First-principles data

*CHOH → *COH + *H on the Si/Ti-terminated Ti5Si3(0001) facet by optB88-vdW//rev-vdW-DF2 (remark: not checked against measurements; the program warned about an electronic state) => ΔEr (each adsorbed species calculated separately) -0.79 eV
MoF5···HCl precursor complex on the gas-phase protolysis pathway to MoClF4 + HF, S = 1/2 by ωB97M-V//ωB97X-D3(BJ) (remark: not checked against measurements) => relative enthalpy at 298 K (vs. separated reactants) -25.4 kJ mol⁻¹
HfCl4 on hydroxylated bixbyite In2O3(111) with 3.4 bridging OH per nm², coverage 0.56 per nm², reacted: split into HfCl3 (on In and O) and Cl (on In), 1 Hf-Cl bond opened by RPBE-D3//r²SCAN+rVV10 (remark: not checked against measurements; other products may be lower) => reactive chemisorption energy, gas-phase reference (negative = exothermic) -2.64 eV
amorphous InGaZnO4 quenched at 270 K/ps, O atom (of a hydroxyl; neighbours Zn at 2.00 Å (which has 4 O), In at 2.16 Å (5 O), In at 2.60 Å (6 O); H at 0.977 Å; 0.98 Å from the defect) at interstitial H (charge +1; as a hydroxyl; nearest metals Zn at 2.3 Å, In at 2.5 Å, Zn at 2.8 Å, In at 2.9 Å and Zn at 3.1 Å) by r²SCAN with a full core hole (remark: such values missed their lab check; a learned potential made the glass) => change in oxygen K-edge X-ray absorption onset energy from that of the same atom without the defect 2.08 eV, O K-edge XANES centroid shift (same atom, with defect minus without) 0.80 eV
TiO2 (anatase, 8 f.u.) with 1 of the Ti sites occupied by Mg and 1 of the O sites vacant, most stable arrangement identified, cell fully relaxed at 0 GPa by r²SCAN+rVV10 (remark: this method missed its lab check; the anatase cell is probably only metastable; these methods wrongly put other TiO2 phases below rutile) => relative phase energy E − E(rutile) 5.4 meV per formula unit
reaction Ru(tmm)(CO)2* → Ru(tmm)(CO)* + CO* on Ru/Si-terminated CsCl-type RuSi(110), tmm: trimethylenemethane by harmonic transition-state theory on RPBE//rev-vdW-DF2 => log₁₀ of the forward rate constant kf (s⁻¹) at 200 °C 9.1, log₁₀ of the forward rate constant kf (s⁻¹) at 300 °C 9.8, log₁₀ of the forward rate constant kf (s⁻¹) at 400 °C 10.2, log10 of the reverse rate coefficient in s⁻¹ per surface site at 300 °C, for unit coverages of the reacting species 5.9
As dangling bond (backed by one As, one Ga and one In) with added H near the interface of Al2O3 on As-terminated In0.5Ga0.5As(001), 0.9 Å below the upper Al2O3/As-terminated In0.5Ga0.5As(001) interface (interface 1), in the In0.5Ga0.5As by r2SCAN meta-GGA (remark: one site in one model; shallow levels aren't counted; a lower structure may be missing) => charge state stable throughout the band gap of In0.5Ga0.5As 0.00 e
*CH3NCHC → *CH2NCHC + *H on the Co/Si-terminated CoSi(100) facet by harmonic transition-state theory on r²SCAN+rVV10//rev-vdW-DF2 (remark: the same calculation in rev-vdW-DF2 missed its lab check on barriers; the slab's lower magnetic state isn't used) => log₁₀ of the forward rate constant kf (s⁻¹) at 200 °C -0.9, log₁₀ of the forward rate constant kf (s⁻¹) at 300 °C 1.5, log₁₀ of the forward rate constant kf (s⁻¹) at 400 °C 3.2, log10 of the reverse rate coefficient in s⁻¹ per surface site at 300 °C, for unit coverages of the reacting species 8.9
a-In-Zn-O (cation ratio In:Zn = 1:3), O atom (bonded to 1 In and 3 Zn; 2.81 Å from the defect) at an O vacancy holding one H (charge -1; as H on metal; the missing O was bonded to 1 In and 3 Zn; nearest metals In at 1.4 Å, Zn at 1.8 Å, Zn at 2.1 Å, Zn at 2.7 Å and Zn at 3.3 Å) by r2SCAN meta-GGA (remark: such values missed their lab check; a learned potential made the glass; it may ionize in a larger cell; metals trap two of the electrons, and in HSE06 such forms are almost never as stable as charge +1) => ¹⁷O quadrupole coupling C_Q (eQV_zz/h) 3.17 MHz, electric-field-gradient (EFG) asymmetry η 0.35
AlH(CH3)Br* on γ-TiAl(110) with Al termination by detailed balance with unit sticking on RPBE//rev-vdW-DF2 (remark: the same calculation in rev-vdW-DF2 missed its lab check on binding energies; some starts fell apart, so it may be short-lived) => log10 k_des(200 °C) in s⁻¹ 5.5, log10 k_des(300 °C) in s⁻¹ 7.5, log10 k_des(400 °C) in s⁻¹ 9.0
L12 Al3Sc in Pm-3m, point defect v(Sc) by r2SCAN meta-GGA (remark: not checked against measurements) => relaxation volume -6.0 Å³, slope of the defect formation energy versus biaxial strain in the (001) plane (tensile positive) 56 meV/%, dE_f/dε (uniaxial stress ∥ [100], tensile ε > 0) 23 meV/%
clean (100) surface of TiN, O atom (in C2F3O2; bonded to C, and to Ti of the surface; one of 2 alike) of reacted CF3COOH (split into C2F3O2 (on Ti) and H (on N)), surface coverage 0.86 nm⁻² by RPBE ΔSCF on r²SCAN+rVV10 geometries (remark: not checked against measurements; other products may be lower) => O 1s binding energy plus the adsorbate-free surface's work function minus the 1s binding energy of O bonded to C in gaseous CF3COOH -4.52 eV
short-circuited W(110)/Hf0.5Zr0.5O2(100)/W(110) capacitor with a tetragonal (P42/nmc) film, 8 cation planes thick, ordered alloy, clamped to the polar phase's lattice, pseudocubic indices, fourfold axis in the plane along the polar phase's long axis, bcc W strained to fit the film, abrupt single-domain model, planes counted from an interface, mean of both sides by r²SCAN+rVV10 (remark: not checked against measurements) => average Bader charge of the cations in cation plane 1 2.35 e, average Bader charge of the cations in cation plane 2 2.66 e, average Bader charge of the cations in cation plane 3 2.67 e, average Bader charge of the cations in cation plane 4 2.67 e
interstitial O in a non-crystalline In-Ga-Zn mixed oxide (In:Ga:Zn = 1:2:1 by moles of metal), peroxide-type site, coordination in charge state 0: O_a (Ga 1.89 Å, Zn 2.09 Å), O_b (Zn 2.03 Å, In 2.16 Å) by HSE06 (relaxed in HSE06) (remark: a learned potential made the glass; not checked against measurements, and a related check on crystals missed; one site in one model; a lower form of another sort isn't counted) => effective U of the defect -1.67 eV
rutile-structured TiO2 with Al-for-Ti and F-for-O substitutions (1 and 1, respectively, per 8-f.u. supercell), lowest-energy arrangement considered, 0% biaxial epitaxial strain, (001) film, space group Cm, No. 8, ideal rutile axes ordered a ≤ b by DFT-LDA (remark: not checked against measurements) => length of lattice vector a 4.537 Å, b 4.537 Å, cell length c 2.914 Å, volume per formula unit 30.00 Å³, greatest deviation of any interaxial angle from 90° 0.8 °
Ga(CF3)3 → Ga(CF3)2 + CF3 (gas phase) by ωB97M-V//ωB97X-D3(BJ) (remark: not checked against measurements) => bond dissociation energy at 0 K 2.99 eV